Computed values

TiN(001)/m-ZrO2(010)/TiN(001) stack with 5.5 extra O atoms per nm², N atom (bonded to 4 Ti at 1.94 to 2.29 Å and 1 La at 2.40 Å; bonded to the added La; 0.3 Å into the electrode from the electrode's outer plane) at La on Ti's site (0.6 Å outside the electrode's outer plane) in a stack; PBEsol ΔSCF on r2SCAN geometries (remark: atoms' shifts narrowly missed their lab check; one small model of the interface); N 1s core-electron binding energy (CEBE) from the Fermi level, with one-line calibration to experiment 396.27 eV; shift in the nitrogen 1s binding energy from its average in the interior of the electrode in the structure without the defect -1.13 eV; initial-state contribution to the N 1s core-level shift relative to the mean line position inside the electrode without the defect -1.18 eV; N 1s final-state shift vs. the mean peak position in the electrode interior in the absence of the defect 0.05 eV
bare monoclinic HfO2(-111), N atom (bonded to N and C, and to Hf of the surface) of intact adsorbed benzotriazole, coverage 0.76 per nm²; r2SCAN ΔSCF on r2SCAN+rVV10 geometries (remark: its lab check passed, but had no case like this; at best metastable, as a reacted form is lower; less sure, as electrons probably drifted into a level that the hole pulls down); N 1s binding energy (referenced to the vacuum level of the adsorbate-free surface, calibrated to one measured line) 406.09 eV
H-covered Ge(100)-p(2×1) with all dimers doubly occupied (one H per dimer Ge), N atom (in C6H18N3Ti; bonded to 2 C and Ti; one of 3 alike) of the adsorbed product of the step Ge-H* + Ti(NMe2)4 → Ge-Ti(NMe2)3* + HNMe2, areal coverage of 0.78 per square nanometer; PBEsol ΔSCF on r2SCAN+rVV10 geometries (remark: its lab check passed, but had no case like this; the product may have lower forms); N 1s binding energy (referenced to the vacuum level of the adsorbate-free surface, calibrated to one measured line) 403.04 eV
α-cristobalite SiO2(101) with 4.9 NH2 per nm², surface N atom (bonded to 2 H and Si, and to Hf of the adsorbate; level with the adsorbate-free surface's top heavy atom) beside intact adsorbed HfCl4, coverage 0.61 per nm²; PBEsol ΔSCF on r2SCAN+rVV10 geometries (remark: its lab check passed, but had no case like this; one of several forms of this termination; the surface is metastable, as it has a lower form); N 1s binding energy (referenced to the vacuum level of the adsorbate-free surface, calibrated to one measured line) 403.87 eV
clean (110) surface of InP, N atom (bonded to 3 H, and to In of the surface) of intact adsorbed NH3, areal coverage of 0.68 per square nanometer; HSE06 ΔSCF on r2SCAN+rVV10 geometries (remark: its lab check passed, but had no case like this); N 1s binding energy (referenced to the vacuum level of the adsorbate-free surface, calibrated to one measured line) 405.14 eV
NH-terminated TiN(111) (1 ML of NH on the sites of the next N layer), surface N atom (bonded to 3 Ti, and to Si of the adsorbate; 0.2 Å above the adsorbate-free surface's top heavy atom) beside the adsorbed product of the step N-H* + SiCl4 → N-SiCl3* + HCl, areal coverage of 1.08 per square nanometer; r2SCAN ΔSCF on r2SCAN+rVV10 geometries (remark: its lab check passed, but had no case like this; an idealized termination; the product may have lower forms); EB(N 1s) (EF = 0, calibrated to one experimental line) 396.88 eV; ΔBE(N 1s) vs. the substrate peak -0.34 eV; N 1s initial-state shift vs. the substrate line -0.84 eV; screening component of the substrate-referenced nitrogen 1s binding-energy shift 0.50 eV
bare (010) β-Ga2O3, N atom (bonded to O of the surface) of reacted NF3 (split into NO (with O from the slab, with no bond to the surface) and 3 × F (on Ga)), areal coverage of 0.73 per square nanometer; HSE06 ΔSCF on r2SCAN+rVV10 geometries (remark: its lab check passed, but had no case like this; the surface is metastable, as it has a lower form; other products may be lower; less sure, as electrons probably drifted into a level that the hole pulls down; functionals disagree widely); N 1s binding energy (referenced to the vacuum level of the adsorbate-free surface, calibrated to one measured line) 410.39 eV
Mo(110)-(2×1) with 0.5 ML of O in threefold hollow sites, N atom (in C9H24N3Zr; bonded to 2 C and Zr, and to 2 Mo of the surface) of reacted Zr(NEtMe)4 (split into C9H24N3Zr (on Mo and O) and C3H8N (on Mo)), areal coverage of 0.55 per square nanometer; RPBE ΔSCF on r2SCAN+rVV10 geometries (remark: its lab check passed, but had no case like this; other products may be lower); EB(N 1s) (EF = 0, calibrated to one experimental line) 398.56 eV
uncovered (111) face of copper, N atom (bonded to 2 C and Hf; N-C 1.45 Å, N-Hf 2.04 Å) of intact adsorbed Hf(NEtMe)4, areal coverage of 0.67 per square nanometer; PBEsol ΔSCF on r2SCAN+rVV10 geometries (remark: its lab check passed, but had no case like this); EB(N 1s) (EF = 0, calibrated to one experimental line) 397.99 eV
uncovered (0001) face of ruthenium, N atom (bonded to 2 C and W, and to Ru of the surface) of intact adsorbed W(NtBu)2(NMe2)2, areal coverage of 0.63 per square nanometer; PBEsol ΔSCF on r2SCAN+rVV10 geometries (remark: its lab check passed, but had no case like this; partly dissociated, with a bond stretched by over 18%; at best metastable, as a reacted form is lower); EB(N 1s) (EF = 0, calibrated to one experimental line) 398.25 eV
bare 4H-SiC(11-20), N atom (bonded to 2 C, and to Si of the surface) of intact adsorbed pyridine, coverage 0.93 per nm²; HSE06 ΔSCF on r2SCAN+rVV10 geometries; N 1s binding energy (referenced to the vacuum level of the adsorbate-free surface, calibrated to one measured line) 402.94 eV
a-Si2N2O carrying 1.7 NH2, 3.4 OH and 3.4 NH groups per square nanometre, surface N atom (bonded to 2 H and Si, and to Hf of the adsorbate; level with the adsorbate-free surface's top heavy atom; one of 2 alike) beside intact adsorbed HfCl4, areal coverage of 0.85 per square nanometer; r2SCAN ΔSCF on r2SCAN+rVV10 geometries (remark: its lab check passed, but had no case like this; one small patch, and a learned potential made the glass; the surface is metastable, as it has a lower form); N 1s binding energy (referenced to the vacuum level of the adsorbate-free surface, calibrated to one measured line) 404.41 eV; ΔBE(N 1s) vs. the substrate peak 2.21 eV; N 1s initial-state shift vs. the substrate line 1.46 eV; screening component of the substrate-referenced nitrogen 1s binding-energy shift 0.75 eV